Formula	Symmetry	Case	Method	Modulus of elasticity in shear [GPa]	Young's modulus [GPa]	measured
Ca₃SbBO₃	P6₃/mmc, hexagonal	-	r2SCAN+rVV10	47	115	-
Co₃Si	P6₃/mmc, hexagonal	spin-paired calculation	DFT (r2SCAN)	121	316	-
In₃GaO₆	Ia3̄, cubic	-	DFT (r2SCAN)	72	190	-
Sr₃CuRhO₆	C2/c, monoclinic	-	DFT (r2SCAN)	57	145	-
MnSn₂	I4/mcm, tetragonal	-	DFT (r2SCAN)	41	99	-
KYO2	R-3m	-	DFT (r2SCAN)	55	137	-
ThFeAl	C2/m, monoclinic	-	DFT (r2SCAN)	47	120	-
BeAl₂SiN₄	Pc, monoclinic	-	r2SCAN+rVV10	151	370	-
hcp Zr	-	-	DFT (r2SCAN)	41.1	108	shear modulus 35.9 GPa, Young's modulus 98 GPa (hcp)
AlTi₂V₂N₃	P6₃/mmc, hexagonal	-	DFT (r2SCAN)	153	370	-
RaSiO₃	P1̄, triclinic	-	DFT (r2SCAN)	21	58	-
GeSi₇	P1, triclinic	-	DFT (r2SCAN)	67	163	-